{"formula": "Ti₃Mo₃Ge₂Si(101̄0) slab", "sg": "P6̄2m", "case": "6.0 Å film", "xc": "DFT-HSE06", "remark": "doubtful: it includes the strain energy of another functional's geometry", "surface energy [J/m²]": 2.30}
{"formula": "SrRhGa(101) slab", "sg": "P4/nmm", "case": "11.2 Å film", "xc": "PET-OMAD-S (machine-learned potential)", "surface energy [J/m²]": 0.85}
{"formula": "RbAgS₃(001) slab", "sg": "C2/c", "case": "3.5 Å film", "xc": "DFT-r2SCAN", "surface energy [J/m²]": 0.15}
{"formula": "La₆SbBi₅(010) slab", "sg": "C2/m", "case": "6.9 Å film", "xc": "HSE12s", "remark": "doubtful: it includes the strain energy of another functional's geometry", "surface energy [J/m²]": 0.98}
{"formula": "SrCoRuGe2", "sg": "I-4m2", "case": "(100) surface, 6.2 Å film", "xc": "r²SCAN+rVV10", "surface energy [J/m²]": 1.77}
{"formula": "CaAg₂In(101̄0) slab", "sg": "P6₃/mmc", "case": "8.2 Å film", "xc": "WC", "remark": "doubtful: it includes the strain energy of another functional's geometry", "surface energy [J/m²]": 1.15}
{"formula": "MgRh₂Si(110) slab", "sg": "Fm3̄m", "case": "8.4 Å film", "xc": "DFT-HSE06", "remark": "doubtful: it includes the strain energy of another functional's geometry", "surface energy [J/m²]": 1.58}
{"formula": "YbGa₂Al₂(100) slab", "sg": "I4/mmm", "case": "4.1 Å film", "xc": "SevenNet-0 (machine-learned potential)", "surface energy [J/m²]": 0.75}